gas-phase reaction WF6 + SiH3NHSiH3 → W(N(SiH3)2)F5 + HF, second reactant: a molecular model of an imide bridge; surface modeled: silicon nitride by r2SCAN-D4//ωB97X-D3(BJ) (remark: not checked against measurements) → 298 K reaction enthalpy 50.3 kJ/mol
gas-phase reaction GaMe2(NHiPr) → GaHMe2 + HN=CMe2 by CCSD(T)//PBE0-D3(BJ) (remark: not checked against measurements) → ΔH_298K for the reaction 134.0 kJ/mol
gas-phase reaction Ir(allyl)(cod) + H2 → IrH(cod) + propene, cod: 1,5-cyclooctadiene by r2SCAN-D4//PBE0-D3(BJ) (remark: not checked against measurements) → ΔH_298K for the reaction 124.2 kJ/mol
gas-phase reaction MoCl4(NCMe)2 + SiH4 → MoHCl3(NCMe)2 + SiH3Cl, NCMe: acetonitrile by r2SCAN-D4//PBE0-D3(BJ) (remark: not checked against measurements) → ΔH_298K for the reaction 35.3 kJ/mol